[PW6B95-D3(BJ)//ωB97X-D3(BJ)] gas-phase reaction SiHI2CH3 + HI → SiHI3 + CH4 (remark: the same calculation in ωB97M-V missed its lab check on activation energies): enthalpy of the singlet transition state relative to the separated reactants at 298 K = 175.6 kJ mol⁻¹
[LAK on r2SCAN geometries] low-density amorphous InGaZnO4 (4.75 g/cm³), O atom (neighbours Ga at 1.85 Å (which has 4 O), In at 2.13 Å (6 O), In at 2.21 Å (4 O); 4.09 Å from the defect) at interstitial H (charge 0; as a hydroxyl; nearest metals Ga at 2.4 Å, Zn at 2.6 Å, In at 2.7 Å, Ga at 3.2 Å and Zn at 3.2 Å) (remark: not checked against measurements; a learned potential made the glass; it may ionize in a larger cell): Fermi contact coupling A_iso of ¹⁷O = -52.9 MHz, smallest-magnitude principal value of the ¹⁷O hyperfine tensor = -46.5 MHz, oxygen-17 principal hyperfine parameter A of intermediate magnitude = -46.8 MHz, ¹⁷O hyperfine principal value (largest in magnitude) = -65.4 MHz
[RPBE//r2SCAN+rVV10] otherwise clean AlAs(110), reaction C2H5* + H* → C2H6(g) (recombinative desorption) at two bonded surface atoms (Al-C2H5 and As-H), 1.36 nm² cell (remark: r2SCAN+rVV10 missed its lab check on barriers; a higher saddle may lie on the way): ΔE‡ = 1.24 eV, ΔE‡_rev (adsorbed products) = 1.64 eV
[r2SCAN] zinc-blende GaAs in F-43m, defect pair of an arsenic-site vacancy and a substitutional carbon impurity at the arsenic site, spin-polarized, total moment 1 μB at charge state +1 and 0 μB at charge state 0 (remark: one charge is never the lowest (negative U); one vibration describes it poorly; one charge would lose its carrier to a band; from an extrapolated curve; such barriers missed their lab check, and real ones can be far lower): non-radiative electron-capture barrier by Marcus theory, starting from charge state +1 = 0.09 eV, Marcus-theory energy barrier to hole capture, initial charge 0 = 0.22 eV
[r2SCAN] a-InGaZnO (In:Ga:Zn = 2:1:3), O atom (bonded to 2 In, 1 Ga and 1 Zn; 3.56 Å from the defect) at an O vacancy (charge 0; the missing O was bonded to 1 In and 2 Zn; nearest metals Zn at 1.2 Å, In at 1.8 Å, Zn at 2.5 Å, Zn at 3.3 Å and Zn at 3.3 Å) (remark: not checked against measurements; a learned potential made the glass; with the core hole its sign may differ): initial-state ΔBE(O 1s) vs. the O mean in the defect-free film = 0.28 eV, ΔEB(O 1s, initial state) with respect to the same site in the defect-free cell = -0.20 eV
[RPBE] SiC in P63mc, 6H, tensile loading ∥ [10-10], uniaxial stress state: σ_true (tension, ε = 15%) = 46.2 GPa, σ_true (tension, ε = 17.5%) = 46.9 GPa, σ_true (tension, ε = 18.8%) = 46.0 GPa, σ_true (tension, ε = 20%) = 43.3 GPa
[r2SCAN] an O vacancy with added NH near the interface of SiO2 on Si(001) (model 2), 5.2 Å into the amorphous SiO2 from interface 1 (remark: one site in one model; this method missed its lab check): relaxed N-H bond length, charge 0 = 1.015 Å, ωe of the N-H stretch, charge state 0 = 3527 cm-1, anharmonic ν(N-H), q = 0 = 3387 cm-1, harmonic N-D stretch wavenumber at charge state 0 = 2577 cm-1, anharmonic ν(N-D), q = 0 = 2502 cm-1
[harmonic transition-state theory on rev-vdW-DF2] transfer of one hydrogen atom from Ni(CH2CHCH2)2* to the surface, leaving Ni(CH2CHCH2)(CH2CHCH)*, on NiSi(111) (Ni/Si-terminated, 1.7 preadsorbed CH2CHCH2/nm²), supercell area of 1.16 nm² (remark: this method missed its lab check on clean surfaces' barriers; the layer rearranges into a higher form than its reference, and a lower one may exist; may be too fast, as any rise to the separated fragments isn't counted): log10 of the forward rate constant in s⁻¹ at 200 °C = 6.5, log10 of the forward rate constant in s⁻¹ at 300 °C = 7.7, log10 of the forward rate constant in s⁻¹ at 400 °C = 8.6, log10 of the reactive uptake coefficient at 300 °C, excluding site blocking by the layer = 0.0
[PBEsol ΔSCF on r2SCAN+rVV10 geometries] beta-Si3N4 (0001) (clean surface), C atom (in C2H5; bonded to 3 H and C) of reacted C2H6 (split into C2H5 (on Si) and H (on N)), coverage 0.67 × 10¹⁴ cm⁻² (remark: not checked against measurements; the surface is metastable, as it has a lower form; other products may be lower): ΔEB(C 1s) relative to C coordinated by 3 H and one C in C2H6 gas = -0.81 eV
[r2SCAN+rVV10] adsorbate-free (100) surface of Si0.5Ge0.5 with p(2×2)-ordered tilted dimers, surface Si atom (bonded to Si and 2 Ge, and to Cl of the adsorbate; 0.4 Å below the adsorbate-free surface's top heavy atom) beside reacted TiCl4 (split into Cl3Ti (on Ge and Si) and Cl (on Si)), coverage 0.82 × 10¹⁴ cm⁻² (remark: one random arrangement of the alloy; other products may be lower): d_Si-Si = 2.38 Å, distance from Si to its nearest bonded Ge neighbour = 2.42 Å, d_max(Si–Ge) = 2.53 Å, Si–Cl(ads) bond length = 2.09 Å
[DD-RSH-CAM] Si2CN4 in Aea2, substitutional antimony impurity at the carbon site (remark: this method missed its lab check): (0/-1) charge transition level above the VBM = 3.06 eV, (0/-1) charge transition level below the CBM = 4.39 eV
[PBEsol on r2SCAN geometries] WN in Pm-3m, sodium interstitial (remark: not checked against measurements): E_sol(Na) vs. bulk Na = 0.73 eV
[PBEsol ΔSCF on r2SCAN+rVV10 geometries] fully NH-covered TiN(111), with NH on the N sites that continue the bulk lattice, surface N atom (bonded to 3 Ti, and to Si of the adsorbate; 0.1 Å above the adsorbate-free surface's top heavy atom) beside the adsorbed product of the step N-H* + SiH2Cl2 → N-SiH2Cl* + HCl, coverage 1.08 × 10¹⁴ cm⁻² (remark: its lab check passed, but had no case like this; an idealized termination; the product may have lower forms): N 1s binding energy (referenced to the Fermi level, calibrated to one measured line) = 396.74 eV, N 1s core-level shift with respect to the substrate line = -0.69 eV
[r2SCAN] α-GaN, defect pair of the fluorine interstitial and a substitutional sulfur impurity at the nitrogen site, charge 0, Cs symmetry, local vibrational mode: the 7th highest of 7, mostly of atoms other than the defect's F, in a phonon gap: squared amplitude of the normalised mass-weighted eigenvector on one S atom at a distance of 2.35 Å from the defect F = 0.68, squared amplitude of the normalized mass-weighted eigenvector on a nearby Ga atom (larger value of 2 such atoms) = 0.12, mode kinetic energy fraction on the smaller contributor of 2 nearby Ga atoms = 0.10, fraction of the mode's kinetic energy localized on the defect's F atom = 0.04
[rev-vdW-DF2] CCHC on O-precovered Ir(211) (5.5 O/nm²), supercell area of 1.09 nm² (remark: this method missed its lab check on clean surfaces): formation energy relative to CH4(g) and H2(g) = 3.89 eV, E_ads − E_ads(clean surface), positive if weaker = 0.67 eV
[HSE06 ΔSCF on r2SCAN+rVV10 geometries] bare α-Al2O3 (0001) substrate, Si atom (in Cl2Si; bonded to 2 Cl, and to 3 O of the surface) of the adsorbed product of the step SiCl3* → SiCl2* + Cl* (earlier: Si2Cl6 dissociates at its bond to SiCl3; SiCl3 = trichlorosilyl), coverage 0.73 × 10¹⁴ cm⁻² (remark: not checked against measurements; the product may have lower forms; less sure, as electrons probably drifted into a level that the hole pulls down): ΔEB(Si 2p3/2) relative to Si coordinated by 3 Cl and one Si in Si2Cl6 gas = -0.24 eV
[rev-vdW-DF2] Si-terminated HfSi(210) slab with SiBrI2 adsorbed (bulk axes b < c < a) (remark: this method missed its lab check; some starts fell apart, so it may be short-lived): formation energy (gas-phase reference states: HBr, SiH4, HI, H2) = -4.66 eV
[harmonic transition-state theory on RPBE//rev-vdW-DF2] Cl loss from SiCl4* to give SiCl3* and Cl* on the Si-terminated (110) facet of Mo3Si already carrying 7.4 Br adatoms per nm², supercell area of 1.35 nm² (remark: the saddle has no imaginary mode on a rigid slab; the layer rearranges into a higher form than its reference, and a lower one may exist; a lower path may have been missed; may be too fast, as any rise to the separated fragments isn't counted; the reactant is unbound in this method, so this means little): log10 of the forward rate constant in s⁻¹ at 200 °C = -28.1, log10 of the forward rate constant in s⁻¹ at 300 °C = -21.1, log10 of the forward rate constant in s⁻¹ at 400 °C = -16.2
[PBEsol on HSE06 geometries] sinoite (Si2N2O), defect pair of a substitutional carbon impurity at the nitrogen site and a substitutional carbon impurity at the nitrogen site, charge -1, spin 1/2, about C1 symmetry, nucleus: Si with 1 O at 1.64 Å, 1 N at 1.75 Å and 2 C at 1.75 to 1.80 Å, 1.8 Å from the atom with the most spin (remark: the isotropic part lacks core polarization): isotropic hyperfine constant a(²⁹Si) = 29.7 MHz, anisotropic ²⁹Si hyperfine constant b (A∥ = a + 2b) = -0.45 MHz
[r2SCAN + T-matrix and Boltzmann transport] bixbyite In2O3 in Ia-3, Er on In's site, C2-symmetric In site, charge +2, no free-carrier scattering, 1e20 defects/cm³ (remark: this method missed its lab check on dopants that give free carriers): lattice thermal conductivity at 300 K with defect scattering from the mass difference only = 13.0 W m⁻¹ K⁻¹
[r2SCAN+rVV10] tetragonal P42/nmc ZrO2 with Sc substituting 12.5% of the cation sites and charge-compensating vacancies on 3.12% of the O sites, epitaxial constraint: polar phase (111), biaxial strain +2%, orientation of lowest energy for this phase, 1 SQS, Zr28Sc4O62 (remark: the tetragonal cell is distorted, and is tetragonal only on average): effective coordination number of scandium = 6.0, average length of bonds to Sc = 2.142 Å, effective coordination number of zirconium = 6.6, average length of bonds to Zr = 2.151 Å, effective coordination number of oxygen = 3.4, average length of bonds to O = 2.152 Å
[r2SCAN] amorphous In-Ga-Zn oxide (In:Ga:Zn = 1:4:1), Ga atom (bonded to 5 O; 3.13 Å from the defect) at an O vacancy (charge +2; the missing O was bonded to 1 In, 1 Ga and 1 Zn; nearest metals Ga at 2.0 Å, Zn at 2.3 Å, In at 2.8 Å, Ga at 3.1 Å and Zn at 3.1 Å) (remark: not checked against measurements; a learned potential made the glass; includes a lasting rearrangement of the glass; without the cell's charged background, about 0.2 eV higher per unit of positive charge; with the core hole its sign may differ): initial-state ΔBE(Ga 1s) vs. the Ga mean in the defect-free film = -0.01 eV, ΔEB(Ga 1s, initial state) with respect to the same site in the defect-free cell = 0.06 eV
[ωB97X-D3(BJ)] gaseous Pt(CO)3(PMe3), name: tricarbonyl(trimethylphosphine)platinum: zero-point energy correction = 3.781 eV
[r2SCAN] amorphous In-Zn-O with In:Zn = 2:1, In atom (bonded to 5 O; 3.04 Å from the defect) at interstitial H (charge +1; as a hydroxyl; nearest metals In at 2.6 Å, In at 2.7 Å, In at 3.0 Å, In at 3.1 Å and In at 3.1 Å) (remark: not checked against measurements; a learned potential made the glass; includes a lasting rearrangement of the glass; without the cell's charged background, about 0.2 eV higher per unit of positive charge; with the core hole its sign may differ): initial-state ΔBE(In 1s) vs. the In mean in the defect-free film = -0.08 eV, ΔEB(In 1s, initial state) with respect to the same site in the defect-free cell = 0.01 eV